In3As2Sb (Immm) (under biaxial strain of +2% in the (001) plane) was studied in r2SCAN+SOC, where its calculated band gap equals 0.00 eV. IrCo3Ni (Imm2) (under biaxial strain of -1% in the (010) plane) was studied in r2SCAN, where its net spin moment equals 0.00 μB/atom. Within MACE-MPA-0 (machine-learned potential), Mn6ZnSnN2 (P4/mmm) is found to have a formation enthalpy of -0.25 eV atom⁻¹. Within LDA, RhNi7 (Fm-3m) is found to have a K_0 of 256 GPa.